Simulation summary

compound, system, theory, remark, result
ferroelectric Pca2_1 Hf0.5Zr0.5O2(001) film sandwiched between Rh(110) electrodes under short-circuit conditions, "8 cation planes thick, ordered alloy, fcc Rh strained to fit the film, abrupt single-domain model, polarization counted from cubic fluorite, polarized from bottom to top, with one O vacancy in the outermost layer at the top interface, one per 79 Å², neutral cell, planes counted from the interface that the polarization points away from", r2SCAN+rVV10, not checked against measurements, Bader charge averaged over the cations in cation plane 7 2.66 e; Bader charge averaged over the cations in cation plane 8 2.39 e
"TaCl5 on O-terminated TiN(111), with 1 ML O in the next-layer N sites and 1/3 of the O atoms capped by H", "coverage 1.08 per nm², intact", r2SCAN+rVV10, an idealized termination; a bond of the surface opens, "Q_Bader(adsorbate), net -0.23 e; work function shift upon adsorption 1.08 eV"
SiHCl3 on an otherwise clean Ru(0001) surface, "coverage 0.99 per nm², intact", r2SCAN+rVV10, "at best metastable, as a reacted form is lower in r2SCAN+rVV10", "surface preparation energy (distortion to the adsorption geometry) 0.09 eV; deformation energy of the adsorbate 0.01 eV; interaction energy between the distorted adsorbate and distorted surface -0.88 eV; ΔE_c,nl on adsorption (nonlocal dispersion term) -0.57 eV; change in zero-point vibrational energy on adsorption 0.01 eV; largest harmonic wavenumber of the adsorbed species 2287 cm-1"
a-InGaZnO4 model prepared by cooling at 3 K/ps, "O atom (of a hydroxyl; neighbours Ga at 1.87 Å (which has 4 O), Zn at 2.01 Å (4 O); H at 0.969 Å; 0.97 Å from the defect) at interstitial H (charge -1; as a hydroxyl; nearest metals Ga at 2.4 Å, Zn at 2.5 Å, Zn at 2.9 Å, Zn at 2.9 Å and Ga at 3.1 Å)", LAK ΔSCF on r2SCAN geometries, "a learned potential made the glass; metals trap two of the electrons, and in HSE06 such forms are almost never as stable as charge +1; without the cell's charged background, about 0.2 eV higher per unit of positive charge", O 1s BE shift vs. mean O BE of the defect-free film 1.92 eV